## dried amorphous SiO2, with strained, exposed Si and 1.4 free OH per nm², reaction [C6H5N]H* + Ru(EtCp)2 → [C6H5N]Ru(EtCp)* + EtCpH (Ru(EtCp)2 = bis(ethylcyclopentadienyl)ruthenium) at a full inhibitor layer of aniline (bound by aniline → C6H6N* + H*; 1.4 per nm²), 1.45 nm² cell, gas at 10 Pa
transition-state theory on r²SCAN+rVV10 results
remark: not checked against measurements; one patch of a glass that a learned potential made; the slab has a lower form; with estimated vibrations
log10(k_des/s⁻¹) of the gaseous product at 250 °C: 12.0
lg of the reactive collision probability at the surface at 250 °C: -26.5

## hydroxylated monoclinic HfO2(-111), with 2.3 terminal OH and 2.3 bridging OH per nm², reaction MoOCl4 → MoOCl3* + Cl*, 1.31 nm² cell
ωB97M-V//r²SCAN+rVV10 results
remark: r2SCAN+rVV10 missed its lab check on barriers; a higher saddle may lie on the way; a lower path may exist; other bonds change too
transition-state level, with the zero of energy at the separated reactants: -2.13 eV

## pristine Ru(0001), reaction [C2H5O]* + HfI4 → I* + [C2H5O]HfI3 at a full inhibitor layer of ethanol (bound by EtOH → C2H5O* + ½ H2; 5.7 per nm²), 1.57 nm² cell, gas at 10 Pa
transition-state theory on r²SCAN+rVV10 results
remark: not checked against measurements; a lower path may exist; from a constrained structure, not a true saddle; the top may be a constrained point on the way into the layer; with estimated vibrations
log10 of the first-order pre-exponential factor for reaction of the adsorbed species in s⁻¹ at 250 °C: 12.4

## pristine W(110), reaction HfCp(NMe2)3 → C11H22HfN3* + H* (by C-H scission; HfCp(NMe2)3 = (cyclopentadienyl)tris(dimethylamido)hafnium) at a full inhibitor layer of aniline (bound by aniline → C6H6N* + ½ H2; 2.7 per nm²), 1.48 nm² cell, gas at 10 Pa
transition-state theory on optB88-vdW//r²SCAN+rVV10 results
remark: not checked against measurements; a product has no bond to the surface, and might desorb; with estimated vibrations
log10(k_−1/s⁻¹) for the reverse step at 250 °C: 8.7

## β-Si3N4(0001) with 6.0 OH and 6.0 NH per nm², carrying the product of O-H* + Ru(PhEt)(Et-chd) → O-Ru(PhEt)(Et-chd·H)*, reaction Ru(PhEt)(Et-chd·H)* + H2 → Ru(Et-chd·H)(H2)* + PhEt (with further changes of bonds), 1.50 nm² cell
r²SCAN+rVV10 results
remark: not checked against measurements; other bonds change too; the slab has a lower form
ΔE_r for non-interacting reactants going to non-interacting products: -0.15 eV

## pristine Cu(111), reaction AlEt3 → AlEt2* + Et* (AlEt3 = triethylaluminium) at a full inhibitor layer of aniline (bound by aniline → C6H6N* + ½ H2; 5.4 per nm²), 1.48 nm² cell, gas at 10 Pa
transition-state theory on optB88-vdW//r²SCAN+rVV10 results
remark: not checked against measurements; a structure isn't fully relaxed; a surface atom is drawn up, over an unknown barrier; an inhibitor lifts off the surface, over an unknown barrier; from a constrained structure, not a true saddle; includes a rearrangement of the surface; the inhibitors move aside, over an unknown barrier; with estimated vibrations
base-10 logarithm of the unimolecular rate constant from the adsorbed state in s⁻¹ at 250 °C: -25.1

## bare TiN(100) slab, reaction [C11H19O2]* + Ru(tmm)(CO)3 → [C11H19O2]Ru(tmm)(CO)2* + CO (Ru(tmm)(CO)3 = tricarbonyl(trimethylenemethane)ruthenium) at a full inhibitor layer of 2,2,6,6-tetramethyl-3,5-heptanedione (enol) (bound by Hthd → C11H19O2* + ½ H2; 1.7 per nm²), less one molecule per cell,, 1.78 nm² cell, gas at 10 Pa
transition-state theory on optB88-vdW//r²SCAN+rVV10 results
remark: not checked against measurements; a lower path may exist; a structure isn't fully relaxed; from a constrained structure, not a true saddle; its electronic state is in doubt; with estimated vibrations
E_a(from adsorbed state, 250 °C) in the Arrhenius rate law: 3.90 eV
base-10 logarithm of the unimolecular rate constant from the adsorbed state in s⁻¹ at 250 °C: -24.5
lg of the reactive collision probability at the surface at 250 °C: -31.2

## amorphous Al2O3 at an OH density of 7.2 nm⁻², with the O-Ru(C5H5)* product of RuCp2 + O-H* → O-Ru(C5H5)* + CpH, reaction Ru(C5H5)* + H2 → RuH* + CpH, 1.11 nm² cell, gas at 10 Pa
transition-state theory on optB88-vdW//r²SCAN+rVV10 results
remark: not checked against measurements; a bond of the adsorbed molecule is much longer than in the gas; a lower path may exist; one patch of a glass that a learned potential made; the product can fall back, so it assumes a further step that takes 1 s; the slab has a lower form; with estimated vibrations
log10 of the net rate per site in s⁻¹ at 150 °C, for this reaction in the absence of competing ones: -15.6
log10 of the net rate per site in s⁻¹ at 250 °C, for this reaction in the absence of competing ones: -14.8
log10 of the net rate per site in s⁻¹ at 350 °C, for this reaction in the absence of competing ones: -14.3
log10 of the net rate per site in s⁻¹ at 450 °C, for this reaction in the absence of competing ones: -13.9

## bare cubic TaN(100), distorted, pentakis(dimethylamido)tantalum adsorbed on a full inhibitor layer of aniline (bound by aniline → C6H6N* + ½ H2; 3.9 per nm²), less one molecule per cell,, 1.54 nm² cell
transition-state theory on rev-vdW-DF2//r²SCAN+rVV10 results
remark: not checked against measurements; its electronic state is in doubt; the ideal slab's distortion is peculiar to this cell; with estimated vibrations
Arrhenius activation energy E_a,des for desorption of the intact molecule, T = 250 °C: 0.75 eV
log10 k_des (k_des in s⁻¹) for desorption of the intact molecule at 150 °C: 10.7
log10 k_des (k_des in s⁻¹) for desorption of the intact molecule at 250 °C: 12.4

## bare RuO2(110) slab, HfCl4 adsorbed on a full inhibitor layer of aniline (bound by aniline → C6H6N* + H*; 1.7 per nm²), 1.18 nm² cell
transition-state theory on optB88-vdW//r²SCAN+rVV10 results
remark: not checked against measurements; its electronic state is in doubt; r2SCAN+rVV10's magnetism here may be an artefact; with estimated vibrations
Arrhenius activation energy E_a,des for desorption of the intact molecule, T = 250 °C: 2.78 eV
log10 k_des (k_des in s⁻¹) for desorption of the intact molecule at 150 °C: -14.9
log10 k_des (k_des in s⁻¹) for desorption of the intact molecule at 250 °C: -8.5
log10 k_des (k_des in s⁻¹) for desorption of the intact molecule at 350 °C: -4.2

## amorphous MoO3 with 4.1 OH per nm² (a model of molybdenum's native oxide), carrying the product of Ru(cymene)(chd) → Ru(cymene)* + chd, reaction Ru(cymene)* + H2 → RuH(cymene)* + H* (with that H on an atom that held the fragment), 1.46 nm² cell
HSE06-D3(BJ)//r²SCAN+rVV10 results
remark: not checked against measurements; a lower path may exist; from a constrained structure, not a true saddle; includes a rearrangement of the surface; one patch of a glass that a learned potential made; the precursor's own reaction is doubtful
activation barrier from the adsorbed state: 0.27 eV

## pristine Pt(111), reaction C4H10O3P* → C4H9O3P + H* at a full inhibitor layer of butylphosphonic acid (bound by BuPO3H2 → PC4H10O3* + ½ H2; 4.8 per nm²), 1.67 nm² cell
optB88-vdW//r²SCAN+rVV10 results
remark: r2SCAN+rVV10 missed its lab check on layers' densities and losses; the reference surface relaxed to a lower form
barrier height: 0.89 eV
ΔE_r (products adsorbed on the surface): 0.62 eV

## amorphous TiO2 with 4.1 OH per 100 Å² of surface, reaction [C5H7O2]* + TiCl4 → Cl* + [C5H7O2]TiCl3* at a full inhibitor layer of acetylacetone (enol) (bound by Hacac + OH* → C5H7O2* + H2O; 2.0 per nm²), less one molecule per cell,, 1.46 nm² cell
r²SCAN+rVV10 results
remark: not checked against measurements; from a constrained structure, not a true saddle; one patch of a glass that a learned potential made
transition-state level, with the zero of energy at the separated reactants: -0.29 eV
activation barrier from the adsorbed state: 0.67 eV